Simulation summary

- SnGe₃RuP₄ (P1, No. 1): DFT-r2SCAN orientationally averaged effective hole mass (harmonic average) 1.123 m0, maximum phonon frequency at Γ (simulation cell) 398.7 cm^-1, enthalpy of mixing ΔH_mix from the P1 end members Ge₄RuP₄ and Sn₄RuP₄ 35.34 meV atom⁻¹
- InAlS3 (Cmc21): DFT (LDA) orientationally averaged effective hole mass (harmonic average) 0.756 m0, Hill shear modulus 17.16 GPa, Young's modulus (Voigt–Reuss–Hill average) 45.32 GPa, Hill-averaged Poisson ratio 0.320
- MgAg₂HfTe₄ (I-42m, No. 121): optB86b-vdW orientationally averaged effective hole mass (harmonic average) 0.970 m0
- ordered Ge₀.₇₅Si₀.₂₅ (P-4m2, No. 115), at 6 GPa: DFT (LDA) orientationally averaged effective hole mass (harmonic average) 0.113 m0
- Au₃AlGa₂O₆ (C2/m, No. 12): DFT-HSE06 (remark: doubtful) orientationally averaged effective hole mass (harmonic average) 0.366 m0
- CaMgPd₂O₆ (Amm2, No. 38): r2SCAN+D3(BJ) (remark: doubtful) orientationally averaged effective hole mass (harmonic average) 2.364 m0
- MgSiO3 (R32): DFT-r2SCAN orientationally averaged effective hole mass (harmonic average) 2.783 m0
- K₂RbSc₃Se₆ (Cm, No. 8): DFT-r2SCAN (remark: doubtful) orientationally averaged effective hole mass (harmonic average) 0.491 m0
- GdHBr2 (P63/mmc): rVV10 orientationally averaged effective hole mass (harmonic average) 0.809 m0, Hill shear modulus 17.92 GPa, Young's modulus (Voigt–Reuss–Hill average) 44.96 GPa, elastic stiffness c11 92.04 GPa, elastic stiffness c12 23.81 GPa, elastic stiffness c13 10.46 GPa
- Ag₂HgSiSeTe₃ (Cm, No. 8): SG4 (remark: doubtful: the gap is so narrow that the bands may be inverted) orientationally averaged effective hole mass (harmonic average) 0.108 m0
- Ca₂CdTeO₆ (Fm-3m, No. 225): DFT-r2SCAN (remark: doubtful) orientationally averaged effective hole mass (harmonic average) 1.288 m0
- SnHgSe2 (P63mc): mBJ orientationally averaged effective hole mass (harmonic average) 0.992 m0
- Bi₂CrAlO₆ (R3, No. 146): DFT-PBEsol (remark: doubtful) orientationally averaged effective hole mass (harmonic average) 2.145 m0
- YHI₂ (P6₃/mmc, No. 194): SCAN+rVV10 orientationally averaged effective hole mass (harmonic average) 1.571 m0
- Bi₂ScAlO₆ (R3, No. 146): TM (remark: doubtful) orientationally averaged effective hole mass (harmonic average) 1.808 m0
- CdGe2O2Br2 (C2/m): DFT (LDA) orientationally averaged effective hole mass (harmonic average) 1.055 m0, maximum phonon frequency at Γ (simulation cell) 497.4 cm^-1